Within hybrid DFT (HSE06), neutral interstitial O in CuMoO4 (cupric molybdate) in Cmcm, No. 63 (pure-element reservoirs, 36-atom supercell) is found to have an E_form of 1.61 eV.
A (1 1 0)-oriented surface of VCo8 in I4/mmm, No. 139 (5.2 Å thick film) was studied in DFT (r2SCAN) (remark: doubtful), where its surface energy equals 2.48 J/m².
Within DFT (r2SCAN), substitutional Si on the P site in Al4PAs3 in P-4m2, No. 115 (1/4 substitution) is found to have a cell parameter a of 3.975 Å, a lattice parameter c of 11.38 Å, a mean dopant-site bond length (CN = 4) of 2.450 Å and a volume change per atom of 0.891 %.
A (1 0 0)-oriented surface of FrTl2Cl3 in I4/mmm, No. 139 (9.4 Å thick film) was studied in DFT (r2SCAN), where its surface energy equals 0.14 J/m².
A (001) surface slab of NdTeCl (~8 Å thick) was studied in DFT (LDA), where its net magnetization equals 1.02 μB per atom.
LaPdSiGe in Amm2, No. 38 was studied in PET-OMat-S (machine-learned potential), where its formation energy per atom equals -0.85 eV/atom.
Within HSE06+D3, a 2D sheet of Na2HfI6 in R-3, No. 148 (2-layer slab) is found to have a calculated band gap of 3.40 eV.
A neutral missing Y atom (site 3 of 3) in Y8S7 in I4/mmm, No. 139 (simulation box of 30 atoms) was studied in DFT (r2SCAN), where its calculated electronic gap between occupied and empty levels equals 0.000 eV.